Calculations on H_i in a-In-Ga-Zn-O (In:Ga:Zn = 3:1:1) (168-atom cell, configuration 4) with HSE06 + transition-state theory with r²SCAN prefactors (remark: a learned potential made the glass; the activation energy is too high, to judge by measurements) yield an Ea from an Arrhenius fit of the defect diffusivity over 100–400 °C, charge state +1 of 1.07 eV and a log10 of the diffusion pre-exponential factor D0 in cm²/s, charge state +1, 100 to 400 °C of -2.2. With RPBE on rescaled r²SCAN geometries, we obtain for an unsupported nanowire of diameter 1.55 nm with its axis along [100], made of cubic Ag (metallic silver) in Fm3̄m, No. 225 (45 atoms/cell) (remark: not checked against measurements) an E − E_bulk per atom at 0 K of 0.198 eV atom⁻¹ and an effective surface energy γ_eff at 0 K (excess energy per nominal area) of 0.68 J/m2. Calculations on an In atom (bonded to 5 O; 2.48 Å from the defect) at interstitial H (charge +1; as a hydroxyl; nearest metals In at 2.5 Å, In at 2.7 Å, In at 2.7 Å, Ga at 2.7 Å and Ga at 2.8 Å) in InGaZnO₄ (amorphous) with r2SCAN meta-GGA (remark: such values missed their lab check, which had only other elements; a learned potential made the glass) yield a ¹¹⁵In nuclear quadrupole coupling constant (C_Q) of -287 MHz and a quadrupolar asymmetry of 0.84. Calculations on the reaction Si-H + HCl → Si-Cl + H2 of one molecule with one Si-H bond in hydrogenated amorphous silicon carbide (SiC:H) with 42% H (modelled as Si40C44H60) (at one 1.48 Å bond picked as typical, with the attacked Si bonded to H at 1.48, C at 1.92, C at 1.93 and C at 2.03 Å, and the leaving H to 1 Si) with rev-vdW-DF2 on r²SCAN+rVV10 geometries (remark: not checked against measurements; the glass is a bond-switching model) yield an energy of the molecular precursor state relative to the gas-phase molecule plus the empty glass of 0.33 eV. Calculations on gas-phase dissociative attachment (e + Pt(CO)₂ → CO + Pt(CO)⁻) with B2GP-PLYP-D3(BJ)//ωB97X-D3(BJ) (remark: not checked against measurements) yield a 0 K thermochemical threshold energy of 0.95 eV. With transition-state theory on CCSD(T)//PBE0-D3(BJ) with Lindemann falloff, we obtain for the gas-phase reaction SiI3OCH(CH2N(CH3)2)(CH3) → CH3N(CH3)CH2CHCH2 + SiI3OH (remark: the same calculation in ωB97M-V missed its lab check on main-group rates) a log10 of the rate constant in s⁻¹ at 300 °C in 100 Pa of N₂ of -7.0. With ωB97M-V/SMD//B3LYP-D4, we obtain for the aqueous cleavage of the In-N bond of [In(OH)3-NH2]⁻ (a cluster model of InN in an alkali) by F⁻ (3 further explicit waters, etchant at 1 mol/L, a path on which the metal first binds the new group) (remark: this method missed its lab check; continuum solvation is poor at so high a charge; includes the metal's uptake of water; the metal may hold too few waters) a free energy of the pre-reaction complex with respect to the isolated reactants at 25 °C of -17.1 kJ/mol, a free energy of the In–F bond-forming transition state TS1 relative to the isolated reactants at 25 °C of -1.6 kJ/mol, a relative free energy of the pre-cleavage intermediate carrying a new non-aqua ligand on the metal (25 °C, sum of isolated reactants set to zero) of -23.3 kJ/mol, a ΔG(isolated reactants → transition state 2) for cleavage of the In–N bond at 25 °C of 3.4 kJ/mol and a Gibbs free energy of the product complex relative to the separated reactants at 25 °C of -9.9 kJ/mol. Calculations on an O atom (bonded to 2 Ga; 3.32 Å from the defect) at an O vacancy holding one H (charge -1; as H on metal; the missing O was bonded to 3 In; nearest metals In at 1.6 Å, In at 2.1 Å, Ga at 3.1 Å, In at 3.5 Å and In at 3.6 Å) in amorphous In-Ga oxide (In:Ga = 1:1) with HSE06 on r²SCAN geometries (remark: such values missed their lab check; a learned potential made the glass; it may ionize in a larger cell; metals trap two of the electrons, and in HSE06 such forms are almost never as stable as charge +1) yield a ¹⁷O NMR quadrupolar coupling parameter C_Q of 5.48 MHz. Calculations on the Σ41 (540)[001] symmetric tilt grain boundary in fcc Cu with PBEsol + Landauer transport (remark: the same calculation in r2SCAN missed its lab check; a lower structure may exist; may depend on the cell's size) yield a RA product of 0.0576 fΩ m², a mean reflection coefficient for electrons of 6.31 % and a ballistic Landauer conductance per unit area of 1.097 ×10¹⁵ S/m². With r2SCAN meta-GGA, we obtain for B-segregated Mo(110)/3C-SiC(111) coincidence interface, Si-terminated (areal solute density 1/0.84 nm⁻², commensurate 6:5 surface cells, θ = 19.5°, ε(SiC) = 2.3%, 0.2%) (remark: not checked against measurements; an idealized interface, with no sites tried inside the SiC) an EFS^seg, bulk Mo interstitial site to Mo fracture surface (negative if bound) of -2.69 eV. Calculations on wurtzite GaN co-doped with Be on 4.17% of cation sites and O on 4.17% of anion sites (unstressed, disorder represented by a single Ga₄₆Be₂N₄₆O₂ quasirandom cell) with r²SCAN+rVV10 yield an average Bader charge of Ga of 1.67 e, an average Bader charge of Be of 1.74 e, an average Bader charge of N of -1.69 e and an average Bader charge of O of -1.37 e. Calculations on the aqueous cleavage of the Si-O bond of SiF-O at a corner of the cage Si4O6, whose other corners bear H (a cluster model of SiO2) by H3PO4 (extra explicit waters: 3, etchant: 1 M, mechanism: associative) with ωB97M-V/C-PCM//B3LYP-D4 (remark: this method missed its lab check; in ωB97M-V/SMD it lies below a neighboring minimum, so is no barrier from that side) yield a free energy of the H-transfer transition state TS3 relative to the isolated reactants at 25 °C of 24.0 kJ/mol. With optB88-vdW//rev-vdW-DF2, we obtain for the reaction AlH(acac)* → Al(acac)* + H* on Al-terminated RuAl(100) (acac: acetylacetonate) (remark: the same calculation in rev-vdW-DF2 missed its lab check) a reaction barrier measured from the adsorbed reactant of 1.18 eV. Calculations on the reactant complex of the gas-phase protolysis CuI + N2H4 → Cu(NH2NH) + HI (singlet) with r²SCAN-D4//ωB97X-D3(BJ) (remark: not checked against measurements) yield an enthalpy relative to the separated reactants at 298 K of -166.4 kJ/mol. Calculations on reacted NbCl5 (split into Cl4Nb (on Rh) and Cl (on Rh)) on pristine Rh(111) (at a coverage of 1.01/nm²) with r²SCAN on r²SCAN+rVV10 geometries (remark: other products may be lower) yield a work function of the adsorbate-covered surface of 5.34 eV. With LAK on r²SCAN geometries, we obtain for an O atom (bonded to 2 In and 2 Zn; 3.88 Å from the defect) at an O vacancy (charge +2; the missing O was bonded to 2 In and 2 Zn; nearest metals In at 2.2 Å, Zn at 2.5 Å, Zn at 2.5 Å, In at 2.7 Å and In at 3.2 Å) in non-crystalline In-Zn oxide of metal composition In:Zn = 1:3 (remark: such values missed their lab check; a learned potential made the glass) a ¹⁷O NMR quadrupolar coupling parameter C_Q of -0.81 MHz. With r²SCAN+rVV10, we obtain for the band of the antisymmetric deformation of CH3 bonded to Si (6 modes per cell) at the reacting site after the step O-H* + SiMe3(NMe2) → O-SiMe3* + HNMe2 on (1̄11) facet of monoclinic HfO₂ hydroxylated to 2.3 terminal and 2.3 bridging OH sites per nm² (A_cell = 1.3 nm²) (remark: not checked against measurements; the product may have lower forms) a surface-normal component of the infrared intensity per cell of 9.4 km/mol. Calculations on Ge on S's site in wurtzite CdS in P63mc with HSE06 hybrid DFT (remark: a further charge may be stable) yield a highest stable charge state of 4 e and a q_min (lowest stable charge state) of -1 e. With scalar-relativistic LDA, we obtain for a single gas-phase pair of neutral H and Se atoms (zero of energy at infinitely separated atoms, lowest electronic state obtained) (remark: not checked against measurements) an interatomic potential at 1.2 Å of -2.650 eV. Calculations on Zr–vacancy pair on the Al sublattice in cubic Al₃Zr (zirconium trialuminide) in Pm3̄m, No. 221 with r²SCAN + transition-state theory with r²SCAN vibrations (remark: this method missed its lab check on diffusion in compounds) yield a log10 Dd (Dd in cm²/s, diffusivity of the defect itself, T = 300 °C) of -12.2. With ωB97M(2)//PBE0-D3(BJ), we obtain for the gas-phase reaction Ga(iPr-fmd)3 → Ga(iPr-fmd)2 + iPr-fmd (iPr-fmd: N,N'-diisopropylformamidinato) (remark: not checked against measurements) a bond dissociation enthalpy at 298 K of 371.2 kJ/mol. With r²SCAN+rVV10, we obtain for NaCl-type GaN with 8.33% Mg and 8.33% Hf substitution on the cation sublattice (unstressed, disorder represented by a single Ga₄₀Mg₄Hf₄N₄₈ quasirandom cell) an average Bader charge of Ga of 1.74 e, an average Bader charge of Hf of 2.44 e, an average Bader charge of Mg of 1.72 e and an average Bader charge of N of -1.80 e. Calculations on B-doped wurtzite GaN with B on 8.33% of cation sites ((0001) film, in-plane biaxial strain 0%, a single quasi-random Ga₄₄B₄N₄₈ configuration) with r²SCAN+rVV10 (remark: not checked against measurements) yield an electromechanical coupling coefficient k_t² of 0.9 %. With r2SCAN meta-GGA, we obtain for an In atom (bonded to 6 O; 2.46 Å from the defect) at interstitial H (charge +1; as a hydroxyl; nearest metals In at 2.5 Å, Zn at 2.5 Å, Zn at 2.5 Å, Ga at 2.9 Å and In at 3.2 Å) in amorphous oxide with a metal composition of In:Ga:Zn = 1:1:2 (remark: not checked against measurements; a learned potential made the glass; without the cell's charged background, about 0.2 eV higher per unit of positive charge; with the core hole its sign may differ) an initial-state ΔBE(In 1s) vs. the In mean in the defect-free film of 0.30 eV and an initial-state ΔBE(In 1s) vs. the same atom without the defect of 0.39 eV. With rev-vdW-DF2//r²SCAN+rVV10, we obtain for the reaction Ta(NMe2)5 → C10H29N5Ta* + H* (by C-H scission; Ta(NMe2)5 = pentakis(dimethylamido)tantalum) on bare Co(0001) surface (slab cell with a surface area of 0.84 nm²) (remark: r2SCAN+rVV10 missed its lab check on barriers; crowded by its periodic images) a surface reaction barrier starting from the adsorbed state of 0.42 eV and a transition-state energy relative to the separated reactants of -0.76 eV. Calculations on the gas-phase reaction GeH3(OtBu) → GeH2 + tBuOH with ωB97M(2)//PBE0-D3(BJ) (remark: not checked against measurements) yield a ΔH‡ (298 K), one step of 234.8 kJ/mol. Calculations on a Si dangling bond (backed by three Si) near the interface of Si2N2O on Si(001) (1.0 Å into the Si from interface 2, total charge +1, reaction: Si-H + H in a bond of the channel → bare Si + H2) with HISS (remark: one path at one site in one model; the H2 is bound to the site; the reactants have a lower arrangement; the same calculation in HSE06 missed its lab check) yield an activation barrier in the forward direction of 0.92 eV and a reaction energy, ΔE of 0.55 eV. With optB88-vdW//rev-vdW-DF2, we obtain for N–O bond scission of NO* to N* + O* over the Si termination of TaSi₂(101̄2) (remark: the same calculation in rev-vdW-DF2 missed its lab check; the surface itself rearranges) a reaction barrier measured from the adsorbed reactant of 0.29 eV. With optB88-vdW//rev-vdW-DF2, we obtain for the reaction CHC(CH)OH* → CHCOH* + CH* on Ni(111) (remark: not checked against measurements) a reaction energy E_rxn, non-interacting separate adsorbates of -0.14 eV. With rev-vdW-DF2, we obtain for Rh(CH₃CH(CH₂)CH₃)(PF₃)₂/RhAl(110) (Al/Rh-terminated) a shortest adsorbate-to-substrate Rh–Al bond distance of 2.50 Å, a nearest-neighbor distance from adsorbate Rh to surface Rh of 2.80 Å, a shortest adsorbate-to-substrate P–Rh bond distance of 2.91 Å, an intra-adsorbate Rh–C bond length of 2.22 Å, a d_max(C-C) within the adsorbate of 1.54 Å and an intra-adsorbate C–H bond length of 1.15 Å. Calculations on O₃ on clean β-Si₃N₄(0001) (coverage 0.67 per nm², reacted: split into O (on Si) and O2 (on N and Si), 1 O-O bond opened) with r²SCAN+rVV10 (remark: not checked against measurements; the surface is metastable, as it has a lower form; other products may be lower) yield a reactive chemisorption energy, gas-phase reference (negative = exothermic) of -5.44 eV. Calculations on the reaction AsH3(g) → AsH2* + H* (dissociative adsorption; AsH2 goes to the Ge atom and H to the Sn atom) at neighbouring atoms of two dimers in one row (bare Ge and bare Sn) on clean Ge(001)-2×1 (2.56 nm² cell) with transition-state theory on HSE06-D3(BJ)//r²SCAN+rVV10 (remark: r2SCAN+rVV10 missed its lab check on barriers) yield a decadic logarithm of the rate per available site in 1/s, from the gas phase over the barrier, at 1 Torr and 300 °C of 4.3, a decadic logarithm of the rate per available site in 1/s, from the gas phase over the barrier, at 1 Torr and 400 °C of 4.0 and a decadic logarithm of the rate per available site in 1/s, from the gas phase over the barrier, at 1 Torr and 500 °C of 3.8.